Mg2CdZnS4 (Pmn21), (010) surface; r2SCAN+rVV10; surface energy 0.58 J/m2
Nb4ZnSi (P4/mcc); DFT (r2SCAN); spread of the superconducting gap over the Fermi surface in r2SCAN, with any correction for spin-orbit coupling 65 %; London penetration depth without defects in r2SCAN, with any correction for spin-orbit coupling 70 nm; coherence length without defects in r2SCAN, with any correction for spin-orbit coupling 151 nm; product of λ and the phonons' mean square energy in r2SCAN, with any correction for spin-orbit coupling 204 meV²; logarithmic mean energy of the phonons that couple in r2SCAN, with any correction for spin-orbit coupling 16.8 meV; thermodynamic critical field at 0 K 24 mT
L12 Zr3In; DFT (r2SCAN); London penetration depth without defects in r2SCAN, with any correction for spin-orbit coupling 63 nm; coherence length without defects in r2SCAN, with any correction for spin-orbit coupling 1063 nm; product of λ and the phonons' mean square energy in r2SCAN, with any correction for spin-orbit coupling 110 meV²; logarithmic mean energy of the phonons that couple in r2SCAN, with any correction for spin-orbit coupling 14.6 meV
HfV2O6 (Pbcn); hybrid DFT (HSE06) (remark: the magnetic order is undecided); net magnetic moment 0.22 μB/atom
CaAsP2 (P-1); hybrid DFT (HSE06); calculated least direct gap 0.36 eV
TiNb3O6 (R-3); phonons at Γ and the response to a field (r2SCAN); static permittivity, as AMSET was given it 22.3; polar phonon's effective energy 60 meV
Nb3C (Immm); DFT (r2SCAN); volume 15.1 Å³/atom
Tb2PdSb4 (P-4m2); DFT (r2SCAN); phonon-limited resistivity at 300 K along the best direction 25.07 μΩ cm; ratio of the highest to the lowest resistivity by direction 6.70; phonon-limited resistivity at 77 K by Ziman's formula in r2SCAN 7.15 μΩ cm; rise of the phonon-limited resistivity with temperature at 300 K in r2SCAN 0.345 % per K; Drude lifetime of the electrons at 300 K in r2SCAN 8.2 fs; plasma energy in r2SCAN 4.14 eV
Sc3CoC4 (Immm); r2SCAN+rVV10; net magnetic moment 0.00 μB/atom
Fe4Al (I4/m); DFT (r2SCAN); density 6.91 g/cm³; energy above competing phases 26 meV/atom; cohesive energy 4.58 eV/atom; states at Fermi level 0.54 per eV per atom
double perovskite Ca2ScNbO6; r2SCANh; electronic permittivity 4.29; lowest optical vibration at Γ 111 cm⁻¹; highest vibration at Γ, with the longitudinal shift 808 cm⁻¹
CdGe2O5 (P-1); r2SCAN+rVV10, averaged at 300 K; mean hole mass 5.07 mₑ
LaIrGe3 (I4mm); DFT (r2SCAN); density 9.12 g/cm³; energy above competing phases -57 meV/atom; cohesive energy 5.31 eV/atom; states at Fermi level 0.28 per eV per atom
Sr2Bi2Te5 (P-3m1), (0001) face; r2SCAN+rVV10; surface energy 0.15 J/m2
Sc6O5 (C2/m); DFT (r2SCAN); phonon-limited resistivity at 300 K along the best direction in r2SCAN 72.09 μΩ cm
LuSnSbO6 (P312); DFT (r2SCAN); bulk modulus 164 GPa
Ag3Ga3SiS8 (P-4); hybrid DFT (HSE06); formation energy -0.66 eV/atom
SiTe (Cmc2_1); r2SCAN+rVV10; lattice thermal conductivity along a at 300 K by the Boltzmann equation in r2SCAN 13.24 W/(m K); lattice thermal conductivity along b at 300 K by the Boltzmann equation in r2SCAN 1.58 W/(m K); lattice thermal conductivity along c at 300 K by the Boltzmann equation in r2SCAN 13.92 W/(m K); free path beyond which half of the heat is carried at 300 K by the Boltzmann equation in r2SCAN 27.8 nm; mean lattice thermal conductivity with one isotope of each element at 300 K by the Boltzmann equation in r2SCAN 10.09 W/(m K); share of the heat-carrying phonons' scattering that is by four-phonon collisions at 300 K by the Boltzmann equation in r2SCAN 10.0 %
HfZr2N4 (Pnma); DFT (r2SCAN); calculated band gap 0.65 eV
scheelite-type DyVO4; DFT (r2SCAN) (remark: with a line 89% as strong at 376 cm⁻¹); strongest Raman line between 120 and 400 cm⁻¹ 353 cm⁻¹
Sc3S2 (R-3m); DFT (r2SCAN); volume 19.6 Å³/atom
Li9NS3 (Pm-3m); HSE06+D3; net magnetic moment 0.00 μB/atom
TiVSnC (P-3m1); Eliashberg theory (on r2SCAN's linear response, with PBEsol's spin-orbit correction); product of λ and the phonons' mean square energy in r2SCAN, with any correction for spin-orbit coupling 482 meV²; logarithmic mean energy of the phonons that couple 28.0 meV
Na2Sr2Ag15 (R-3m); r2SCAN, from the optical spectrum; plasma energy of the free electrons 5.73 eV
Ca7SnN6 (Ibam), (011) face; DFT (r2SCAN); surface energy 1.06 J/m2
PaCo12B6 (R-3m); DFT (r2SCAN); shear modulus 132 GPa; Young's modulus 334 GPa
NaGdTi2O6 (Pmn21); a learned potential, harmonic, on a structure that the potential relaxed and DFT didn't; lowest optical phonon at Γ (negative if imaginary) by a learned potential 99 cm⁻¹; highest phonon at Γ without the LO shift by a learned potential 826 cm⁻¹; lowest phonon among the waves that double the cell (negative if imaginary) by a learned potential 68 cm⁻¹; most imaginary phonon (negative, or 0 if there is none) by a learned potential 0 cm⁻¹; top of the phonon spectrum by a learned potential 839 cm⁻¹; mean phonon frequency by a learned potential 350 cm⁻¹
Na2MnTeO6 (R3); r2SCAN+U; shear modulus 47 GPa; Young's modulus 121 GPa
Zr5Sn3Se (P6_3/mcm); r2SCAN, from the optical spectrum; plasma energy of the free electrons 2.33 eV
In5Te (P-1), (10-2) surface; r2SCAN+rVV10; surface energy 0.44 J/m2
(CH3NH3)2ZnCl4 (Cmce); HSE06+D3; net magnetic moment 0.00 μB/atom
V3Zn (Pm-3n); DFT (r2SCAN); volume 13.9 Å³/atom